Computed values

Formula	Case	Method	Remark	Result
amorphous SiO2 with 4.1 OH groups/nm²	C atom (in a molecule with no bond to the surface; bonded to 3 H and Si; one of 6 alike) of intact adsorbed SiMe3(NHSiMe3), adsorbed at a surface density of 0.69 × 10¹⁴ per cm²	PBEsol ΔSCF on r²SCAN+rVV10 geometries	not checked against measurements; one small patch, and a learned potential made the glass; the surface is metastable, as it has a lower form	core-level C 1s binding-energy shift (relative to C bonded to 3 H and Si in gaseous SiMe3(NHSiMe3)) -0.26 eV
hydroxylated monoclinic HfO2(-111), with 2.3 terminal OH and 2.3 bridging OH per nm²	C atom (in C12H27HfO3; bonded to O and 3 C; one of 3 alike) of the adsorbed product of the step O-H* + Hf(OtBu)4 → O-Hf(OtBu)3* + tBuOH, coverage 0.76 per nm²	r²SCAN ΔSCF on r²SCAN+rVV10 geometries	not checked against measurements; the product may have lower forms	core-level C 1s binding-energy shift (relative to C bonded to O and 3 C in gaseous Hf(OtBu)4) 0.08 eV
Ru(0001), with a quarter layer of O in hcp hollows (2×2)	C atom (bonded to 3 H and C; one of 3 alike) of intact adsorbed (2,4-dimethylpentadienyl)(ethylcyclopentadienyl)ruthenium, coverage 0.99 per nm²	RPBE ΔSCF on r²SCAN+rVV10 geometries	not checked against measurements; the hole is probably overscreened in this small cell	core-level C 1s binding-energy shift (relative to C bonded to 3 H and C in gaseous Ru(EtCp)(dmpd), C-C 1.50 Å, after adding the adsorbate-free surface's work function) -0.26 eV